First-principles data

ScGeSbTe4 (F222); PET-OMat-S (machine-learned potential); average volume per atom 30.8 Å³/atom
cubic InN, (110) surface, film thickness 12.5 Å; TPSS; theoretical E_g 0.34 eV [lab value: bulk InN (zincblende, F-43m): band gap 0.61 eV (direct)]
Ti2ZnSn (Pmmm), neutral Ti vacancy, 32 atoms per supercell, pure elements as reference; PET-OMAD-S (machine-learned potential); ΔE_f 1.49 eV
ordered Mo0.875W0.125 (Im-3m), neutral Mo vacancy (next to 8 Mo), 32-atom host supercell; GGA-PBEsol; average outward breathing displacement of the defect's nearest neighbours -0.015 angstrom; largest displacement magnitude among host-lattice atoms 0.031 angstrom
2H-GeC, (10-10) surface, d_slab = 8.4 Å, hydrogen termination; DFT-LDA; theoretical E_g 2.72 eV
BiSbTe3 (C2/m), 2D sheet, 2 ML; optB86b-vdW; CBM depth below vacuum 4.51 eV
MgVPBr (P4/mmm); PW91; largest on-site spin moment 2.724 μB
LiFe6Ge4 (R-3m); GGA-PBEsol; DOS near E_F (about ±0.4 eV) 0.756 states/eV per atom; spin polarisation near the Fermi level -51.03 %; largest on-site spin moment 1.601 μB